Task: estimate the PBEsol on HSE06 geometries result for N_i–F_C in 4H-carborundum [No. 186] (polytype: 4H, defect charge: +1, total spin: 1/2, C site: hexagonal, approx. defect point group: Cs) (remark: a lower, rearranged state exists).
Answer: summed spin population Σρ(C) 0.32 electrons, summed spin population Σρ(F) 0.08 electrons, summed spin population Σρ(N) 0.54 electrons and summed spin population Σρ(Si) 0.06 electrons